DFT results

Formula, Symmetry, System, Theory, Remark, Result
MgNiCoF6, P-31c, -, r²SCAN+U and HSE06, -, frequency of the highest polar LO mode 574 cm^-1
rhombohedral Bi₂Se₂S, "R3m, rhombohedral", -, r²SCAN+rVV10, -, frequency of the highest phonon mode 246 cm^-1; maximum longitudinal phonon frequency at the Gamma point 246 cm^-1; phonon band center 118 cm^-1; Debye temperature from the mean phonon frequency 226 K; largest phonon band gap 0 cm^-1; zero-point energy 21.9 meV per atom
trigonal SrCuMgF₆, "P3̄1c, trigonal", -, DFT-r2SCAN, has imaginary modes; without LO-TO splitting, highest phonon wavenumber at q = 0 (without LO–TO splitting) 539 cm^-1
RbCr3S3, P63/m, at 600 K, DFT-r2SCAN, -, third-order force as a percentage of the second-order force for classical thermal displacements 29; percent 4-phonon contribution to τ⁻¹ of heat-carrying phonons 23; percentage of lattice thermal conductivity from wave-like tunnelling 8
rhombohedral ZnMn₃O₇, "R3̄, rhombohedral", calculated at 300 K, r²SCAN+U, -, cutoff frequency for 50% of the phonon heat transport in 100 nm grains 87 cm^-1; cutoff frequency for 90% of the phonon heat transport in 100 nm grains 257 cm^-1
Ba3NiO4, R-3, -, r²SCAN+U, -, average second-order on-site IFC of Ba atoms 93 N/m; average second-order on-site IFC of Ni atoms 231 N/m; average second-order on-site IFC of O atoms 106 N/m
orthorhombic NaScP₂S₆, "Fdd2, orthorhombic", -, DFT-r2SCAN, -, frequency of the highest polar LO mode 613 cm^-1
monoclinic ZnAl₂Se₂S₂, "C2, monoclinic", -, DFT-r2SCAN, -, effective e_33 along the optimum direction 0.16 C/m2; maximum d_33 over all directions 1.9 pC/N; maximum shear piezoelectric charge constant 3.3 pC/N; magnitude of d_h 0.1 pC/N; largest longitudinal piezoelectric voltage constant 26.9 mV m/N; max. thickness-mode k² 0.3 %